Simulation summary

Task: estimate the hybrid DFT (HSE06) result for Si3As4 (space group P63/m).
Answer: computed band gap 0.00 eV

Task: estimate the PET-MAD-S 1.6 (machine-learned potential) result for CdBe2N2 (space group P-3m1).
Answer: shear modulus (Hill average) 81.72 GPa, Young's modulus (Hill average) 213.5 GPa, elastic constant C11 324.6 GPa, elastic constant C12 84.65 GPa, elastic constant C13 123.1 GPa and elastic constant C33 345.8 GPa

Task: estimate the MACE-MPA-0 (machine-learned potential) result for rhombohedral AgCrSSe (space group No. 160).
Answer: lowest optical phonon at the zone centre (negative if imaginary) 39.55 cm⁻¹

Q: What does PBE+D3(BJ) give for MgBrI (space group P3m1) (-1.6% uniaxial strain along [11-20]) (remark: without LO-TO splitting)?
A: The top optical phonon is 283 cm-1.

Task: estimate the DFT (r2SCAN) result for tetragonal Ge₂HfTiO₆ (space group No. 107) (under 6 GPa).
Answer: mean electron mass 0.41 m_e

Task: estimate the PBE+U result for TlNiSnO4 (space group P-3m1).
Answer: net moment 0.00 μB/atom

Q: What does MACE-MPA-0 (machine-learned potential) give for Al6C3O2 (space group R-3m)?
A: The volume is 12.1 Å³/atom.

Task: estimate the DFT-PBE result for trigonal K₂AuMnCl₆ (space group No. 164).
Answer: net moment 0.40 μB/atom

Q: What does DFT-PBEsol give for GeSi7 (space group R3) (-1.5% biaxial strain in the (0001) plane)?
A: The strain normal to the (0001) plane is 0.854 %.

Q: What does DFT-PBEsol give for monoclinic Al₅InGa₂N₂As₆ (space group No. 6)?
A: The energy of formation is -0.40 eV/atom.

Task: estimate the DFT (LDA) result for monoclinic ordered In₀.₇₅Ga₀.₂₅Se (space group No. 8) (remark: doubtful: the gap is so narrow that the bands may be crossed or inverted).
Answer: computed band gap 0.14 eV

Q: What does MACE-MPA-0 (machine-learned potential) give for tetragonal ScSn₂NbO₆ (space group No. 123)?
A: The energy of formation is -2.27 eV/atom.

Task: estimate the DFT-PBE result for tetragonal Ti₂TaMoAl₁₂ (space group No. 123).
Answer: density of states within about 0.4 eV of the Fermi level 0.337 states/eV per atom

Task: estimate the DFT-PBE result for titania (anatase).
Answer: density 3.777 g/cm³, mean distance to the nearest neighbour 1.948 Å, lattice constant a 3.803 Å, lattice constant c 9.712 Å and mean distance from the Ti site to its 6 nearest neighbours 1.967 Å
Experiment gives TiO2 (I41/amd) a density of 3.84 g/cm³ (anatase, specific gravity) and a = 3.789, c = 9.537 Å (anatase).

Task: estimate the HSE06@PBE result for Ga3AlAs4 (space group Cm).
Answer: computed smallest direct gap 1.523 eV
In experiments on Ga0.75Al0.25As (alloy, F-43m), the band gap is 1.81 eV (film, 300 K, direct, reflectivity).

Q: What does SevenNet-0 (machine-learned potential) give for monoclinic Cs₂Ge₂Cl₃Br₃ (space group No. 8)?
A: The lowest optical phonon at the zone centre (negative if imaginary) is 10.18 cm⁻¹.